Simulation summary

PBE0-D3(BJ) run on gas-phase reaction BiBr → Bi + Br (remark: spin-orbit coupling is treated only roughly) finished: Bi-Br internuclear distance to the outgoing ligand in the undissociated reactant = 2.574 Å, total Wiberg-Mayer bond order to the leaving ligand = 1.05, inverse compliance constant of the breaking bond = 176 N/m, Bader fragment charge of the leaving ligand before dissociation = -0.47 e, vertical bond dissociation energy, electronic energy only = 269 kJ mol⁻¹